Computed values

With r²SCAN with a full core hole, we obtain for an O atom (neighbours Ga at 1.83 Å (which has 3 O), In at 2.03 Å (5 O), Zn at 2.10 Å (4 O); 3.14 Å from the defect) at an O vacancy (charge 0; the missing O was bonded to 1 In, 1 Ga and 1 Zn; nearest metals In at 1.6 Å, Ga at 1.7 Å, Zn at 1.8 Å, In at 3.7 Å and Zn at 4.0 Å) in low-density amorphous structure of InGaZnO4 at 4.75 grams per cubic centimetre (broadened by 1 eV, energy scale aligned to the experimental peak of ZnO) (remark: such values missed their lab check; a learned potential made the glass) an onset of the O K-edge absorption (where the cross-section reaches 0.25 Mb) of 530.68 eV, a centroid of the O K-edge absorption (over 528 to 548 eV) of 538.42 eV, a peak energy of the O K-edge absorption (1st of 3 peaks) of 531.5 eV, a peak energy of the O K-edge absorption (2nd of 3 peaks) of 536.7 eV and a peak energy of the O K-edge absorption (3rd of 3 peaks) of 539.4 eV.